{"compound": "Ag_5 adsorbed on TMS-functionalized α-cristobalite SiO2(101) (2.4 O-TMS and 2.4 OH groups per nm²)", "system": "minimum-energy configuration found, non-reacted with the surface", "method": "rev-vdW-DF2", "remark": "the same calculation in r2SCAN+rVV10 missed its lab check; may include a change of the surface itself; an atom lies within the surface; the program warned about an electronic state; a cluster changed between flat and heaped in this method; the flat form isn't level", "E/atom above the bulk metal [eV]": 1.32, "average binding energy per atom of the supported cluster, free-atom reference (positive = bound) [eV]": 1.44, "fragmentation energy into adsorbed clusters of 3 and 2 atoms [eV]": 1.24}
{"compound": "Cu_6 cluster on Si(100)-(2×1) with Cl on both dimer atoms, one apiece", "system": "minimum-energy configuration found, non-reacted with the surface", "method": "rev-vdW-DF2", "remark": "the same calculation in r2SCAN+rVV10 missed its lab check; an atom lies within the surface; a larger cell may hold a lower, longer shape; rests on an intact structure that is metastable against reacting with the surface; a cluster changed between flat and heaped in this method; the flat form isn't level", "E/atom above the bulk metal [eV]": 1.15, "average binding energy per atom of the supported cluster, free-atom reference (positive = bound) [eV]": 2.45, "fragmentation energy into adsorbed clusters of 4 and 2 atoms [eV]": 0.82, "fragmentation energy into adsorbed clusters of 3 and 3 atoms [eV]": 0.88}